Computed values

r2SCAN molecular dynamics predicts that one impact of a neutral 8 eV He atom on clean (100)-oriented tungsten surface (perpendicular impact on a slab at 0 K, lateral offsets of 1.87 and 1.94 Å from two uppermost W atoms, depth positive below the highest host atom and negative above) (remark: one trajectory, not a mean) has an instantaneous projectile kinetic energy (t = 22.8 fs) of 1.15 eV, an instantaneous projectile kinetic energy (t = 27.9 fs) of 4.49 eV, an instantaneous projectile kinetic energy (t = 32.1 fs) of 6.03 eV, an instantaneous projectile kinetic energy (t = 35.8 fs) of 6.79 eV, an instantaneous projectile kinetic energy (t = 42.8 fs) of 7.26 eV and an instantaneous projectile kinetic energy (t = 46.3 fs) of 7.32 eV.
r2SCAN molecular dynamics predicts that one impact of a neutral 14.3 eV Xe atom on bare Pt(111) (incident at 45° from the normal, on a line that passes 1.59 Å from Pt at the top and 1.69 Å from Pt at the top, slab at 0 K, depths below the host's highest atom, negative above it) (remark: one trajectory, not a mean) has an instantaneous projectile kinetic energy (t = 1.3 fs) of 14.37 eV, an instantaneous projectile kinetic energy (t = 16.5 fs) of 14.41 eV, an instantaneous projectile kinetic energy (t = 30.6 fs) of 14.40 eV, an instantaneous projectile kinetic energy (t = 44.8 fs) of 14.24 eV, an instantaneous projectile kinetic energy (t = 59.1 fs) of 13.65 eV and an instantaneous projectile kinetic energy (t = 74 fs) of 11.42 eV.